First-principles data

Compound  Case  Method  Remark  Substrate work function before coating [eV]
Al(111) (clean surface)  ordered monolayer of the alkyne C12H5F17 (R-C≡CH → RCC* + ½ H2, R = 1H,1H,2H,2H-perfluorodecyl), grafting density 2.42 molecules/nm², 1 per simulation cell  rev-vdW-DF2  not checked against measurements  4.27
Ni(111) (clean surface)  ordered monolayer of the thiol C10H5F17S (R-SH → RS* + ½ H2, R = 1H,1H,2H,2H-perfluorodecyl), grafting density 3.21 molecules/nm², 1 per simulation cell  optB88-vdW on rev-vdW-DF2 geometries  not checked against measurements; noisy by about 0.05 eV  5.38
clean RuAl(110)  ordered monolayer of C6H6O (R-OH → RO* + ½ H2, R = phenyl), grafting density 3.19 molecules/nm², 2 per simulation cell  BEEF-vdW on rev-vdW-DF2 geometries  not checked against measurements; r2SCAN+rVV10's magnetism here may be an artefact  4.91
bare CoSi2(111), ending in a Si-Co-Si trilayer  ordered monolayer of the amine C4H11N (R-NH2 → RNH2*, R = butyl), grafting density 3.28 molecules/nm², 2 per simulation cell  rev-vdW-DF2  not checked against measurements  5.32
Ir(111) (clean surface)  ordered monolayer of the alkyne C10H18 (R-C≡CH → RCC* + ½ H2, R = octyl), grafting density 3.93 molecules/nm², 1 per simulation cell  BEEF-vdW on rev-vdW-DF2 geometries  not checked against measurements  5.72
W(110) (clean surface)  ordered monolayer of the carboxylic acid C12H22O2 (R-COOH → RCOO* + ½ H2, R = undec-10-enyl), grafting density 4.04 molecules/nm², 2 per simulation cell  rev-vdW-DF2  not checked against measurements  5.12
Rh(111) (clean surface)  ordered monolayer of the thiol C11H22S (R-SH → RS* + ½ H2, R = undec-10-enyl), grafting density 5.36 molecules/nm², 1 per simulation cell  optB88-vdW on rev-vdW-DF2 geometries  not checked against measurements; noisy by about 0.05 eV  5.47
clean RuO2(110)  ordered monolayer of the alcohol C4H10O (R-OH → RO* + H*, R = butyl, H* on a surface anion), grafting density 5.1 molecules/nm², 2 per simulation cell  r²SCAN+rVV10 on rev-vdW-DF2 geometries  not checked against measurements; r2SCAN+rVV10's magnetism here may be an artefact  5.61
bare Cu(110)  ordered monolayer of the carboxylic acid C13H26O2 (R-COOH → RCOO* + ½ H2, R = dodecyl), 4.46 molecules per nm², 2 per cell  optB88-vdW on rev-vdW-DF2 geometries  not checked against measurements; noisy by about 0.05 eV  4.77
Ru(0001) (clean surface)  ordered monolayer of the phosphonic acid C6H2F5O3P (R-PO(OH)2 → RPO3H* + ½ H2, R = pentafluorophenyl), grafting density 3.17 molecules/nm², 2 per simulation cell  optB88-vdW on rev-vdW-DF2 geometries  not checked against measurements; noisy by about 0.05 eV  5.32
bare θ-TaN(0001), ending in Ta  ordered monolayer of the thiol C12H26S (R-SH → RS* + ½ H2, R = dodecyl), grafting density 4.48 molecules/nm², 1 per simulation cell  BEEF-vdW on rev-vdW-DF2 geometries  not checked against measurements  5.26
Ag(111) (clean surface)  ordered monolayer of the thiol C7H8S (R-SH → RS* + ½ H2, R = benzyl), grafting density 3.47 molecules/nm², 1 per simulation cell  rev-vdW-DF2  not checked against measurements  4.81